{"formula": "amorphous In2O3", "case": "In atom (bonded to 5 O and 1 H; to 6 O without the defect; 2.07 Å from the defect) at an O vacancy holding two H (charge 0; as two H on metals; the missing O was bonded to 4 In; nearest metals In at 2.0 Å, In at 2.2 Å, In at 2.3 Å, In at 2.6 Å and In at 3.7 Å)", "xc": "r²SCAN", "remark": "such values missed their lab check, which had only other elements; a learned potential made the glass", "¹¹⁵In quadrupolar coupling constant C_Q [MHz]": 349, "electric field gradient asymmetry parameter": 0.44}
{"formula": "otherwise H-covered Si(110)", "case": "reaction SiCl4(g) → SiCl3* + Cl* (dissociative adsorption) at two top atoms that surface each other across a trough (bare Si and bare Si), 1.25 nm² cell", "xc": "transition-state theory on r2SCAN+rVV10", "remark": "this method missed its lab check on barriers", "log10 k (s⁻¹) for barrier crossing from the adsorbed state, 800 °C": 9.3}
{"formula": "sinoite (Si2ON2)", "case": "point defect Cu_i", "xc": "r²SCAN", "QTAIM charge of the Cu atom with the defect in the +2 charge state [e]": 1.00, "QTAIM charge of the Cu atom with the defect in the +1 charge state [e]": 0.67, "QTAIM charge of the Cu atom with the defect in the -1 charge state [e]": -0.19}
{"formula": "InGaZnO4 in a low-density amorphous state at 5.24 g/cm³", "case": "15 O atoms (those within 4 Å of the defect) at an O vacancy holding one H (charge +1; as H on metal; the missing O was bonded to 1 In, 1 Ga and 1 Zn; nearest metals In at 2.1 Å, Zn at 2.4 Å, Ga at 3.3 Å, In at 3.5 Å and Zn at 3.7 Å)", "xc": "r²SCAN", "remark": "not checked against measurements; a learned potential made the glass; includes a lasting rearrangement of the glass; without the cell's charged background, about 0.2 eV higher per unit of positive charge", "mean initial-state ΔEB(O 1s) relative to the same atoms with no defect [eV]": -0.05}
{"formula": "Σ31 (7-32)[11-2] symmetric tilt grain boundary in fcc Cu", "xc": "GGA-PBEsol", "remark": "not checked against measurements; a lower structure may exist; may depend on the cell's size", "work of separation, W_sep [J m⁻²]": 3.15}
{"formula": "a-SiO2 with free OH at 1.4 per nm²", "case": "top Si atom (originally bonded to 4 O) carrying 1 SCH3 (the surface has 1 H on its O atoms), in-plane supercell area: 1.45 nm2", "xc": "r2SCAN+rVV10", "remark": "one patch of a glass that a learned potential made; the site is in a strained three-membered ring; the surface is metastable, as it has a lower form", "Bader charge on Si [e]": 3.23, "sum of the Bader charges of the ligands [e]": -0.68, "Δz of the Si atom (positive outward) [angstrom]": -0.30, "smallest bond length linking the silicon atom to the surface [angstrom]": 1.60, "number of bonds still linking the Si atom to the surface": 2}
{"formula": "polycrystalline CsCl-type RuAl interconnect with a 0.5 nm non-conducting liner", "case": "trench twice as deep as wide, 295 K, diffuse (p = 0) walls, grain length equal to conductor width", "xc": "PBEsol + a Boltzmann-Landauer line model", "remark": "not checked against measurements; some of the line model's inputs missed their lab checks; the grain boundaries' resistance may not be converged; a grain boundary is taken without spin, though a magnetic state lies lower; another form of a grain boundary would change it", "linear resistance (R per unit length) of the line in a 8 nm wide trench [Ω/μm]": 2980, "linear resistance (R per unit length) of the line in a 10 nm wide trench [Ω/μm]": 1510, "linear resistance (R per unit length) of the line in a 15 nm wide trench [Ω/μm]": 468, "linear resistance (R per unit length) of the line in a 20 nm wide trench [Ω/μm]": 212, "linear resistance (R per unit length) of the line in a 50 nm wide trench [Ω/μm]": 20.7}
{"formula": "fragmentation Ta(HF)NF3(a) → TaNF3(a) + HF(a) on (10-11)-oriented ε-TaN with nitrogen termination", "xc": "rev-vdW-DF2", "remark": "this method missed its lab check; freeing the products takes more than this barrier; only an estimate, as no saddle converged; a reactant or product has no intact minimum; further bonds break past the saddle", "intrinsic activation energy of the surface step, from the adsorbed reactant [eV]": 0.01}
{"formula": "Nb(110) with a terrace F density of 3.3 per nm²", "case": "etch step *NbO + *F → NbOF(g) (the Nb is an adatom, and takes F from the terrace), in-plane supercell area: 1.23 nm2", "xc": "r2SCAN+rVV10", "remark": "not checked against measurements", "reaction barrier [eV]": 0.57, "reverse barrier from the adsorbed products [eV]": 0.32}
{"formula": "tetragonal MoSi2", "sg": "I4/mmm, #139", "case": "point defect Zn_i", "xc": "r²SCAN", "remark": "not checked against measurements; may not be converged with the cell's size", "solution energy of Zn relative to bulk Zn [eV]": 4.66}
{"formula": "step c-[CH(O)CHCH2CH2CHCH](ad) → chd(ad) + O(ad) on the (211) facet of Rh", "case": "chd: 1,3-cyclohexadiene", "xc": "rev-vdW-DF2", "remark": "not checked against measurements", "reaction energy at infinite separation of the adsorbed species [eV]": -1.40}
{"formula": "ferroelectric orthorhombic ZrO2", "case": "point defect Ag_i, atoms exchanged with reservoirs of the pure elements", "xc": "rev-vdW-DF2 with HSE06 band edges", "remark": "a lower state may be missing; not checked against measurements", "defect formation enthalpy with the Fermi energy at midgap [eV]": 5.36, "favored charge state for the Fermi level at the gap center [e]": 1}